Simulation summary

* amorphous Si3N4 surface with 4.3 NH2 nm⁻² and 4.3 NH nm⁻², reaction [C4H8O]* + Ru(tmm)(CO)3 → [C4H8O]Ru(tmm)(CO)2* + CO (Ru(tmm)(CO)3 = tricarbonyl(trimethylenemethane)ruthenium) at a full inhibitor layer of butanal (bound by butanal → C4H8O*; 0.9 per nm²), surface cell area 1.16 nm², p = 10 Pa: transition-state theory on rev-vdW-DF2//r2SCAN+rVV10 (remark: not checked against measurements; a spectator ligand has slipped on or left its metal; its edge-sharing tetrahedra may be unusually reactive; one patch of a glass that a learned potential made; the slab has a lower form; with estimated vibrations) log10 of the rate constant of the reaction from the adsorbed state in s⁻¹ (250 °C) -14.7
* amorphous SiO2 with 4.1 OH/nm², reaction O-[C4H12NSi]* + HfCpCl3 → O-Hf(C5H5)Cl2* + [C4H12NSi]Cl (HfCpCl3 = trichloro(cyclopentadienyl)hafnium) at a full inhibitor layer of bis(dimethylamino)dimethylsilane (bound by SiMe2(NMe2)2 + H* → SiC4H12N* + C2H7N; 2.1 per nm²), less one molecule per cell,, surface cell area 1.45 nm², p = 10 Pa: transition-state theory on ωB97M-V//r2SCAN+rVV10 (remark: not checked against measurements; one patch of a glass that a learned potential made; the reference layer relaxed to a lower form; the slab has a lower form; with estimated vibrations) log10 of the rate constant of the reaction from the adsorbed state in s⁻¹ (250 °C) -2.6
* W (110), bare, reaction HfCp(NMe2)3 → Hf(NMe2)3* + C5H5* (HfCp(NMe2)3 = (cyclopentadienyl)tris(dimethylamido)hafnium), surface cell area 1.13 nm², p = 10 Pa: transition-state theory on optB88-vdW//r2SCAN+rVV10 (remark: r2SCAN+rVV10 missed its lab check on sticking probabilities; a higher saddle may lie on the way; crowded by its periodic images; the adsorbed molecule has a nearly broken bond; the saddle may be that of another motion; with estimated vibrations) log10 of the rate constant of the reaction from the adsorbed state in s⁻¹ (250 °C) -0.1
* amorphous HfO2 with 6.7 OH/nm², reaction Hf(NMe2)4 → HfC8H24N4(H)* (in which the surface's O-H bond parts, with what it took from the surface in brackets; Hf(NMe2)4 = tetrakis(dimethylamido)hafnium) at a full inhibitor layer of butylphosphonic acid (bound by BuPO3H2 + OH* → PC4H10O3* + H2O; 3.3 per nm²), surface cell area 1.19 nm², p = 10 Pa: transition-state theory on ωB97M-V//r2SCAN+rVV10 (remark: not checked against measurements; an unconfirmed saddle; one patch of a glass that a learned potential made; with estimated vibrations) log10 of the rate constant of the reaction from the adsorbed state in s⁻¹ (250 °C) -2.2
* amorphous Al2O3 with 7.2 OH/nm², reaction SiH3(nBu) → SiH2(nBu)* + H* (SiH3(nBu) = butylsilane), surface cell area 1.11 nm², p = 10 Pa: transition-state theory on ωB97M-V//r2SCAN+rVV10 (remark: r2SCAN+rVV10 missed its lab check on sticking probabilities; includes a surface proton's move; one patch of a glass that a learned potential made; the slab has a lower form; with estimated vibrations) log10 of the rate constant of the reaction from the adsorbed state in s⁻¹ (250 °C) 1.8